{"compound": "O vacancy near the interface of m-ZrO2(001) on a-SiO2", "system": "site in the amorphous SiO2 film, 3.5 Å off interface 2, CN = 2 (Si)", "method": "HSE06", "remark": "one site in one model; this method missed its lab check", "isotropic 29Si hyperfine splitting constant of the atom bearing the most spin density, in the +1 charge state [MHz]": -413.9}
{"compound": "non-crystalline In-Zn oxide of metal composition In:Zn = 1:3", "system": "In atom (neighbours O at 2.14, 2.16, 2.19, 2.26, 2.32 and 2.37 Å; nearest metal Zn at 3.03 Å; 2.49 Å from the defect) at interstitial H (charge +1; as a hydroxyl; nearest metals Zn at 2.3 Å, In at 2.5 Å, In at 2.5 Å, In at 2.7 Å and In at 2.8 Å)", "method": "HSE06 ΔSCF on r²SCAN geometries", "remark": "not checked against measurements; a learned potential made the glass; without the cell's charged background, about 0.2 eV higher per unit of positive charge", "E_B(In 3d) − ⟨E_B(In 3d, defect-free film)⟩ [eV]": 0.39}
{"compound": "cubic La2O3", "system": "niobium incorporated on the lanthanum sublattice, at the 24d position, 6 × O at ⟨d⟩ = 2.45 Å, dopant-favourable limit of the growth conditions (Δμ_Nb = 0 eV, Δμ_La = -2.12 eV, zero = pure element)", "method": "r²SCAN with HSE06 band edges", "remark": "not checked against measurements", "defect formation energy at the valence band maximum (q = +2) [eV]": -5.98, "defect formation energy at the valence band maximum (q = +1) [eV]": -2.00, "defect formation energy at the valence band maximum (q = 0) [eV]": 2.09, "defect formation energy at the valence band maximum (q = -1) [eV]": 6.55, "defect formation energy at the valence band maximum (q = -2) [eV]": 11.26, "formation energy (E_F = E_g/2) [eV]": -1.05}
{"compound": "isolated H adatom on the bare InP(110) surface", "method": "transition-state theory on r²SCAN+rVV10", "remark": "this method missed its lab check on barriers", "hopping rate per path in the easiest direction at 25 °C [s⁻¹]": 2.7e-08, "hopping rate per path in the easiest direction at 100 °C [s⁻¹]": 0.00042, "hopping rate per path in the easiest direction at 250 °C [s⁻¹]": 26, "hopping rate per path in the easiest direction at 400 °C [s⁻¹]": 12000}